DFT (r2SCAN) run on Sr2CaPtO6 in No. 14 finished: elastic stiffness C46 = 4.3 GPa
DFT (r2SCAN) run on Cs2HfF6 in P-3m1 finished: elastic stiffness C11 = 44.5 GPa, elastic stiffness C12 = 19.6 GPa, elastic stiffness C13 = 16.9 GPa, elastic stiffness C33 = 32.6 GPa, elastic stiffness C44 = 14.1 GPa, elastic stiffness C14 = -3.0 GPa
DFT (r2SCAN) run on Ca2ScTaO6 in No. 14 finished: elastic stiffness C11 = 281 GPa, elastic stiffness C12 = 122 GPa, elastic stiffness C13 = 94.7 GPa, elastic stiffness C22 = 309 GPa, elastic stiffness C23 = 95.9 GPa, elastic stiffness C33 = 306 GPa
DFT (r2SCAN) run on Y4RhSeS2 in No. 10 finished: elastic stiffness C46 = 17.1 GPa